Simulation summary

amorphous SiO2 with 4.1 OH groups/nm², O atom (in C6H15O3Si; bonded to C and Si; one of 2 alike) of the adsorbed product of the step O-H* + Si(OEt)4 → O-Si(OEt)3* + EtOH, adsorbed at a surface density of 0.69 × 10¹⁴ per cm² by r²SCAN ΔSCF on r²SCAN+rVV10 geometries (remark: not checked against measurements; one small patch, and a learned potential made the glass; the surface is metastable, as it has a lower form; the product may have lower forms) → core-level O 1s binding-energy shift (relative to O bonded to C and Si in gaseous Si(OEt)4) 0.19 eV, initial-state part of the O 1s shift (relative to O bonded to C and Si in gaseous Si(OEt)4) 0.73 eV, final-state (screening) part of the O 1s shift (relative to O bonded to C and Si in gaseous Si(OEt)4) -0.54 eV
amorphous Al2O3 with an amorphous ZrO2 overlayer, O atom (bonded to 2 Al at 1.87 to 1.89 Å and 2 Zr at 2.19 to 2.21 Å; 0.4 Å into the amorphous ZrO2 from the interface) in a stack by r²SCAN ΔSCF on HSE06 geometries (remark: atoms' shifts narrowly missed their lab check; one small model of the interface) → core-level O 1s binding-energy shift (relative to the mean line inside the amorphous ZrO2) 0.59 eV
amorphous In-Ga oxide (In:Ga = 1:2), O atom (of a hydroxyl; neighbours Ga at 1.95 Å (which has 5 O), In at 2.29 Å (5 O); H at 0.972 Å; 0.97 Å from the defect) at interstitial H (charge -1; as a hydroxyl; nearest metals Ga at 2.4 Å, In at 2.5 Å, In at 2.8 Å, Ga at 2.9 Å and Ga at 3.0 Å) by HSE06 ΔSCF on r²SCAN geometries (remark: a learned potential made the glass; it may ionize in a larger cell; metals trap two of the electrons, and in HSE06 such forms are almost never as stable as charge +1; without the cell's charged background, about 0.2 eV higher per unit of positive charge) → core-level O 1s binding-energy shift (relative to its element's mean in the defect-free film) 1.14 eV
amorphous indium gallium oxide with an atomic In:Ga ratio of 1:1, O atom (neighbours Ga at 1.82 Å (which has 4 O), In at 2.10 Å (3 O), In at 2.13 Å (5 O); 2.24 Å from the defect) at an O vacancy holding one H (charge -1; as H on metal; the missing O was bonded to 2 In and 1 Ga; nearest metals Ga at 1.7 Å, In at 2.3 Å, In at 2.4 Å, Ga at 3.1 Å and In at 3.2 Å) by HSE06 ΔSCF on r²SCAN geometries (remark: not checked against measurements; a learned potential made the glass; metals trap two of the electrons, and in HSE06 such forms are almost never as stable as charge +1; without the cell's charged background, about 0.2 eV higher per unit of positive charge) → core-level O 1s binding-energy shift (relative to its element's mean in the defect-free film) -0.63 eV
amorphous In-Ga-Zn-O (In:Ga:Zn = 3:1:2), O atom (neighbours Zn at 1.92 Å (which has 4 O), Zn at 1.97 Å (4 O), Zn at 2.06 Å (5 O), In at 2.14 Å (5 O)), non-defective cell, melt-quench realization 3 by r²SCAN ΔSCF (remark: not checked against measurements; a learned potential made the glass) → core-level O 1s binding-energy shift (relative to its element's mean in the defect-free film) -0.36 eV
Si3N4(0001) (β phase, NH2: 6.0 nm⁻², NH: 6.0 nm⁻²), O atom (in C8H8O2Ru; bonded to C; one of 2 alike) of the adsorbed product of the step Ru(chd)(CO)3 → Ru(chd)(CO)2* + CO (chd = 1,3-cyclohexadiene), adsorbed at a surface density of 0.67 × 10¹⁴ per cm² by HSE06 ΔSCF on r²SCAN+rVV10 geometries (remark: not checked against measurements; the product may have lower forms) → core-level O 1s binding-energy shift (relative to O bonded to C in gaseous Ru(chd)(CO)3) -2.44 eV
amorphous Al2O3 on β-Ga2O3(-201), O atom (bonded to 3 Al at 1.74 to 1.93 Å; 2.8 Å from the defect's centre; 3.5 Å into the amorphous Al2O3 from the interface) at an O vacancy (charge 0; 5.4 Å into the amorphous Al2O3 from the interface) in a stack by HSE06 ΔSCF (remark: atoms' shifts narrowly missed their lab check; one small model of the interface; the glass has partly ordered; includes this model's interface dipole) → core-level O 1s binding-energy shift (relative to the mean line inside the β-Ga2O3 without the defect) -0.34 eV
amorphous In-Ga-Zn-O (In:Ga:Zn = 2:1:2), O atom (neighbours Zn at 1.90 Å (which has 4 O), Zn at 2.05 Å (4 O), In at 2.14 Å (6 O); 2.98 Å from the defect) at an O vacancy (charge +2; the missing O was bonded to 1 In, 1 Ga and 1 Zn; nearest metals Zn at 2.3 Å, Ga at 2.7 Å, In at 3.0 Å, In at 3.1 Å and Ga at 3.4 Å) by r²SCAN ΔSCF (remark: not checked against measurements; a learned potential made the glass; without the cell's charged background, about 0.2 eV higher per unit of positive charge) → core-level O 1s binding-energy shift (relative to its element's mean in the defect-free film) -0.72 eV
InGaZnO4 in the amorphous phase, O atom (neighbours Zn at 1.89 Å (which has 4 O), Zn at 1.94 Å (3 O), In at 2.05 Å (4 O), Zn at 2.33 Å (5 O); 3.89 Å from the defect) at an O vacancy holding one H (charge -1; as H on metal; the missing O was bonded to 1 In and 3 Zn; nearest metals In at 1.4 Å, Zn at 2.2 Å, Zn at 2.4 Å, Zn at 3.0 Å and In at 3.2 Å) by LAK ΔSCF on r²SCAN geometries (remark: not checked against measurements; a learned potential made the glass; metals trap two of the electrons, and in HSE06 such forms are almost never as stable as charge +1; includes a lasting rearrangement of the glass; without the cell's charged background, about 0.2 eV higher per unit of positive charge) → core-level O 1s binding-energy shift (relative to its element's mean in the defect-free film) -0.86 eV
Mo(110) surface with a 1/2 ML (2×1) oxygen overlayer in threefold sites, O atom (in CO; bonded to C) of reacted tricarbonyl(2,3-dimethylbutadiene)ruthenium (split into C8H10O2Ru (on Mo and O) and CO (on Mo)), adsorbed at a surface density of 0.89 × 10¹⁴ per cm² by PBEsol ΔSCF on r²SCAN+rVV10 geometries (remark: not checked against measurements; other products may be lower) → core-level O 1s binding-energy shift (relative to O bonded to C in gaseous Ru(dmbd)(CO)3, after adding the adsorbate-free surface's work function) -2.61 eV
amorphous In-Ga-Zn-O (In:Ga:Zn = 4:2:3), O atom (neighbours Ga at 1.81 Å (which has 4 O), Zn at 1.92 Å (4 O), In at 2.23 Å (5 O); 3.45 Å from the defect) at an O vacancy (charge 0; the missing O was bonded to 2 In and 2 Zn; nearest metals In at 1.7 Å, In at 2.2 Å, Zn at 2.2 Å, Zn at 2.6 Å and In at 3.4 Å) by HSE06 ΔSCF on r²SCAN geometries (remark: not checked against measurements; a learned potential made the glass) → core-level O 1s binding-energy shift (relative to its element's mean in the defect-free film) -0.32 eV
bixbyite In2O3 [#206], Ga atom occupying an In lattice site complexed with H at an interstitial site, charge +1, on the In site with 6 O at 2.13 to 2.23 Å, atom: O with 1 H at 0.99 Å, 3 In at 2.19 to 2.24 Å and 1 O at 2.57 Å, 1.0 Å from the defect by HSE06 ΔSCF on r²SCAN geometries (remark: such values missed their lab check) → core-level O 1s binding-energy shift (relative to the perfect crystal) 2.18 eV